First-principles data

crystal, space group, system, method, "resistivity times mean free path, ρλ (along c) [10⁻¹⁶ Ω m²]"
Mg₅In, "R32, No. 155", -, DFT-PBEsol, 9.895
ZrPdSi, P-6m2, -, DFT-r2SCAN, 10.04
LaZn2Al2, P4/mmm, on the lattice of SrZn2Al2, DFT-PBEsol, 24.70
AlB2-type VB2, P6/mmm, -, DFT-r2SCAN, 6.152
TiPdB, P-3m1, -, DFT-r2SCAN, 77.85
Cu2Al3, I4/mmm, -, DFT-PBEsol, 7.705
Hf₃Ru₂Cu, "P4/mmm, No. 123", -, DFT-r2SCAN, 19.30
LaAuPdGe₂, "I4̄m2, No. 119", -, DFT-r2SCAN, 9.793